First-principles data

We ran RPBE//rev-vdW-DF2 on breakdown of Ir(CH2CHCH2)3 already adsorbed on iridium (111) into Ir(CH2CHCH2)2* and CH2CHCH2* (remark: only an estimate, as no saddle converged) and found that its energy of the activated complex relative to the reactant in the gas phase is 1.14 eV. We ran RPBE//rev-vdW-DF2 on the reaction Ru(CH2CHCHCH2)(PhEt)* → Ru(CH2CHCHCH)(PhEt)* + H* on Ru(0001) precovered with 0.6 PhEt per nm² (1.59 nm² cell, PhEt: ethylbenzene) and found that its energy of the activated complex relative to the reactant in the gas phase is 0.82 eV. When HCOOH* dissociation to HCOO* + H* on F/Mo(110) with 7.1 F atoms/nm² (supercell area of 1.12 nm²) is calculated with r2SCAN+rVV10//rev-vdW-DF2 (remark: the same calculation in rev-vdW-DF2 missed its lab check on clean surfaces' barriers; the layer rearranges into a higher form than its reference, and a lower one may exist; any barrier to entering the layer is left out; further bonds break past the saddle), the energy of the activated complex relative to the reactant in the gas phase is -1.21 eV. We ran r2SCAN+rVV10//rev-vdW-DF2 on the reaction Rh(C2H4)2(Cp)* → Rh(C2H4)(Cp)* + C2H4* on Rh(111) precovered with 3.8 NH per nm² (1.57 nm² cell) (remark: the same calculation in rev-vdW-DF2 missed its lab check on clean surfaces' barriers; any barrier to entering the layer is left out; only an estimate, as no saddle converged; the slab's lower magnetic state isn't used) and found that its energy of the activated complex relative to the reactant in the gas phase is 0.01 eV.